Simulation summary

RPBE//rev-vdW-DF2 run on the reaction Al(CH3)Cl2* → AlCl2* + CH3* on Ru(0001) (remark: a bond is so stretched that an adsorbate may be little more than its pieces; no saddle, as the path falls straight to the products) finished: top of the proposed energy profile, referenced to the adsorbed reactant = 0.12 eV
optB88-vdW//rev-vdW-DF2 run on reaction Mo((CH3)3CN)2(N(CH3)2)2* → Mo((CH3)3CN)(N(CH3)2)2* + (CH3)3CN* on Mo(321) (remark: the same calculation in rev-vdW-DF2 missed its lab check; no saddle was found on the path) finished: top of the proposed energy profile, referenced to the adsorbed reactant = 0.27 eV, E_max(proposed path) − E(gas-phase reactant) = -4.40 eV